PBEsol + defect scattering theory run on CuAl2 (I4/mcm, No. 140), Ta(Cu) (remark: not checked against measurements) finished: Tr(Δρ0)/(3c) (c → 0) = 18.2 μΩ cm per at.%
r2SCAN+rVV10 with HSE06 band edges run on wurtzite CdS (P63mc, No. 186), Ni(i) (remark: a lower state may be missing; a further charge may be stable) finished: most positive stable charge state = 2 e, q_min (lowest stable charge state) = 0.00 e
CCSD(T)//PBE0-D3(BJ) run on gas-phase reaction HfCp2F2 → HfCp2F + F (remark: not checked against measurements) finished: bond dissociation enthalpy at 298 K = 609.9 kJ mol⁻¹
HSE06 on r2SCAN geometries run on amorphous In-Ga-Zn-O (In:Ga:Zn = 1:1:2), O atom (bonded to 2 In and 2 Zn; 2.50 Å from the defect) at interstitial H (charge -1; as H on metal; nearest metals Zn at 1.7 Å, In at 2.1 Å, Zn at 2.3 Å, Ga at 2.6 Å and In at 3.2 Å) (remark: such values missed their lab check; a learned potential made the glass; usually not the lowest form at this charge) finished: ¹⁷O quadrupolar coupling constant C_Q = -2.22 MHz
DFT-r2SCAN run on amorphous In-Ga-Zn-O (In:Ga:Zn = 1:3:6), Zn atom (bonded to 4 O; 2.41 Å from the defect) at interstitial H (charge +1; as a hydroxyl; nearest metals Zn at 2.2 Å, Zn at 2.4 Å, Zn at 2.4 Å, Ga at 2.6 Å and Zn at 2.8 Å) (remark: such values missed their lab check; a learned potential made the glass; includes a lasting rearrangement of the glass) finished: ⁶⁷Zn NMR quadrupolar coupling parameter C_Q = 14.9 MHz, quadrupolar asymmetry = 0.83
r2SCAN+rVV10 run on OH-terminated α-cristobalite SiO2(101) bearing 4.9 single Si–OH groups per square nanometer, surface O atom (bonded to 2 Si; 1.9 Å below the surface's top heavy atom; one of 12 alike) finished: internuclear distance of the oxygen-silicon bond = 1.61 Å
RPBE//rev-vdW-DF2 run on reaction CCHCHCHC(C)O* + O* → CCHCHCC(C)O* + OH* on the Ir(211) surface (remark: not checked against measurements) finished: ΔEr (each adsorbed species calculated separately) = 0.02 eV
DFT-HSE06 run on interstitial O in non-crystalline Ga-Zn oxide of metal ratio Ga:Zn = 2:1, at a site where it rests at charge 0 as a peroxide ion, with O bonded to Zn at 1.94 Å, Ga at 2.20 Å, and O bonded to Ga at 1.90 Å, Zn at 2.00 Å (remark: a learned potential made the glass; not checked against measurements, and a related check on crystals missed; the RPA puts such levels lower in energy; one site in one model) finished: E_CBM - E(0/2−) = 1.28 eV
DFT-r2SCAN run on RhAl (Pm-3m), free-standing 2.32 nm thick (110) film, 11 atomic layers finished: separation of atomic planes 1 and 2 from the top after relaxation = 2.110 Å, separation of atomic planes 2 and 3 from the top after relaxation = 2.104 Å, separation of atomic planes 3 and 4 from the top after relaxation = 2.107 Å
r2SCAN on HSE06 geometries run on monoclinic HfO2 (P21/c, No. 14), W(i), charge -1, spin 1/2, about C1 symmetry, nucleus: Hf with 7 O at 2.04 to 2.23 Å, 5.24 Å from the atom with the most spin (remark: hardly checked against measurements for such a metal; the isotropic part lacks core polarization) finished: isotropic component of the ¹⁷⁷Hf hyperfine tensor = 11.9 MHz, dipolar ¹⁷⁷Hf hyperfine coupling constant T (A∥ = a_iso + 2T) = 1.02 MHz
r2SCAN-D4//ωB97X-D3(BJ) run on polar dissociation of an isolated RuCl3(NH2) molecule to RuCl2(NH2)⁺ and Cl⁻ by electron impact (remark: not checked against measurements) finished: reaction threshold energy from thermochemistry at 0 K = 7.57 eV
PBE0-D3(BJ) run on the gas-phase reaction BiMe3 → BiMe2 + Me (remark: not checked against measurements) finished: bond dissociation enthalpy at 298 K = 211.0 kJ mol⁻¹, entropy change of the reaction at 298 K and 1 bar = 158 J/(mol K)
r2SCAN+rVV10 with PBEsol's Born charges and ε∞ run on Zr-substituted perovskite CaTiO3 (1 Zr on Ti sites per 8 formula units), stress-free, space group P1, pseudocubic axes a ≤ b ≤ c, single domain at 0 K and fixed strain (remark: this method missed its lab check; the cell is polar, so this may be a frozen ferroelectric's response; r2SCAN+rVV10 overestimates undoped CaTiO3's permittivity) finished: directionally averaged static relative permittivity εr = 138, total (electronic + ionic) dielectric constant along a = 156, static εr along b = 139, static dielectric tensor component εcc = 119
LAK on r2SCAN geometries run on InGaZnO4 quenched into the amorphous state at 3 K ps⁻¹, Zn atom (bonded to 5 O; 3.13 Å from the defect) at interstitial H (charge -1; as H on metal; nearest metals Zn at 1.8 Å, Zn at 2.0 Å, Ga at 2.0 Å, Ga at 2.8 Å and Zn at 3.1 Å) (remark: such values missed their lab check; a learned potential made the glass; usually not the lowest form at this charge) finished: ⁶⁷Zn NMR quadrupolar coupling parameter C_Q = -26.4 MHz
DFT-r2SCAN run on wurtzite ZnO with 8.33% Ca on the cation sublattice, (0001) thin film under -2% biaxial strain, one quasirandom Zn44Ca4O48 supercell (remark: not checked against measurements) finished: κ⊥ (static, perpendicular to c, fixed strain) = 8.37, ε33^S (static) = 9.21
PBE0-D3(BJ)/SMD//B3LYP-D4 with no outer waters run on the aqueous conversion of [Zn(C2H3O3)(H2O)4]⁺ (octahedral, singlet, ligand bound by 1 alcohol OH and 1 carboxyl O, protonated at coordinated alcohol O) to [Zn(C2H3O3)(H2O)3]⁺ (trigonal bipyramidal, singlet, ligand bound by 1 alcohol OH and 1 carboxyl O, protonated at coordinated alcohol O), balanced by liquid water; ligand, in any protonation state: glycolate (remark: not checked against measurements) finished: Gibbs energy change under standard-state conditions at 25 °C = 2.5 kJ mol⁻¹
r2SCAN + Boltzmann transport run on Si-terminated fluorite CoSi2(111) with a flat, clean surface, slab cut with (Si) as the second layer, 1.53 Å beneath the top one, primitive surface mesh (remark: this method missed its lab check on pure metals) finished: 1 - p (0 for a specular surface) = 0.315, surface-scattering contribution to the resistivity–thickness product per surface, thick-film limit = 5.94 μΩ cm nm, complement of the specularity parameter, 1 - p, before structural relaxation (0 for specular scattering) = 0.309, thickness-normalised excess resistivity Δρ·d for one surface of a thick film, 100% diffuse scattering = 18.88 μΩ cm nm
ωB97M-V/SMD//B3LYP-D4 run on H2O2-mediated cleavage of the Ge–N bond in aqueous solution (O–O bond preserved, oxidised germanium nitride surface modelled as a Ge(OH)3-NH2 cluster), with 3 extra explicit water molecules and 1 M etchant, via an associative route (remark: this method missed its lab check) finished: G_rel of the reactant complex (RC) at 25 °C, with the infinitely separated reactants set to zero = 13.8 kJ mol⁻¹, first transition-state Gibbs energy referenced to infinitely separated reactants (germanium–oxygen bond formation and 2 hydrogen transfers, 25 °C) = 51.9 kJ mol⁻¹, Gibbs energy change from the separated reactants to the first intermediate (adduct) at 25 °C = -12.4 kJ mol⁻¹, free energy of the second transition state (formation of the Ge–O bond) relative to the isolated reactants at 25 °C = 25.3 kJ mol⁻¹, free energy of intermediate 2 (an adduct) with respect to the isolated reactants at 25 °C = 14.9 kJ mol⁻¹, Gibbs energy ΔG of transition state 3 (involving 3 hydrogen transfers) at 25 °C referenced to the reactants at infinite separation = 37.2 kJ mol⁻¹
r2SCAN+rVV10//rev-vdW-DF2 run on sublimation Ga2(hmds)2(C7H17N2)2H2(s) → Ga2(hmds)2(C7H17N2)2H2(g) (C7H17N2 has SMILES CN(C)CC(C)(C)C[NH-]), molecular solid, P21/c, 2 f.u. per primitive cell (remark: the same calculation in rev-vdW-DF2 missed its lab check on differences between like compounds) finished: static sublimation energy without vibrational contributions = 184.3 kJ mol⁻¹, enthalpy of sublimation at 298 K, estimated as the static sublimation energy minus 2RT = 179.3 kJ mol⁻¹
rev-vdW-DF2 run on the reaction Ti(cyclo[CCHCHCHCH])(CH3)2(Cp)* → Ti(CH3)2(Cp)* + cyclo[CCHCHCHCH]* on Si-terminated C54-TiSi2(111) (remark: this method missed its lab check; the path may rise further; only an estimate, as no saddle converged) finished: activation barrier relative to the adsorbed reactant = 0.90 eV
PBE0-D3(BJ)//ωB97X-D3(BJ) run on gaseous SbCl2I, name: dichloroiodoantimony (remark: not checked against measurements) finished: ionisation energy (vertical) = 9.63 eV, adiabatic ionisation potential (AIP) = 9.50 eV, adiabatic electron affinity = 2.06 eV
DFT-HSE06 run on w-AlN, V(Al), total magnetic moment 3 μB for q = 0 and 2 μB for q = -1 finished: E(0/−) - E_VBM = 2.00 eV, E_CBM - E(0/−) = 3.59 eV
DFT-r2SCAN run on interstitial H in non-crystalline In-Zn oxide of metal ratio In:Zn = 1:5, charge -1, hydroxyl O bonded to Zn at 2.00, 2.01 and 2.02 Å, next O at 1.52 Å from H (remark: a learned potential made the glass; this method's wavenumbers just missed their lab check) finished: harmonic wavenumber of the O–H stretching mode = 2602 cm⁻¹, O-H bond length = 1.021 Å, QTAIM charge of H = 0.62 e
DFT (LDA) run on Pca2₁ Hf0.5Zr0.5O2 with 3.12% Ba on cation sites, compensated by vacancies on 1.56% of O sites, Zr16Hf15BaO63 SQS (one configuration), (111) film, in-plane strain 0% biaxial, single domain, long axis labelled 1, polarization axis labelled 3 with its sense taken from the fluorite parent (remark: not checked against measurements) finished: C44 = 88 GPa, C55 = 90 GPa, C66 = 122 GPa